{"formula": "amorphous InGaZnO4 of low density (5.24 g/cm³)", "case": "O atom (bonded to 1 Ga and 2 Zn; 3.55 Å from the defect) at interstitial H (charge +1; as a hydroxyl; nearest metals Ga at 2.3 Å, Zn at 2.6 Å, In at 2.6 Å, Zn at 3.1 Å and Zn at 3.4 Å)", "xc": "DFT (r2SCAN)", "remark": "not checked against measurements; a learned potential made the glass; without the cell's charged background, about 0.2 eV higher per unit of positive charge; with the core hole its sign may differ", "initial-state oxygen 1s core-electron binding energy minus its mean value in the film without defects [eV]": -0.27, "O 1s BE shift (initial state only, same atom, defective minus pristine) [eV]": 0.28}